{"compound": "Ti4CN3", "space_group": "Cmmm, no. 65", "system": "C_N× defect (site 1 of 2), pure-element reservoirs, 32-atom supercell", "method": "r2SCAN", "formation energy E_f [eV]": 1.76}